{"compound": "β-Si3N4", "space_group": "P63/m", "system": "complex formed by a Si-on-N antisite and H in an interstitial position, charge +1, spin 1/2, on the N site with 3 Si at a mean 1.74 Å, about Cs symmetry, nucleus: N with 3 Si at 1.72 to 1.75 Å, 2.9 Å from the atom with the most spin, mean of 2 alike", "method": "r2SCAN on HSE06 geometries", "remark": "this charge is never the stable one", "quadrupolar coupling constant C_Q for nitrogen-14 [MHz]": -2.42, "Voronoi spin population of the atom [electrons]": 0.027}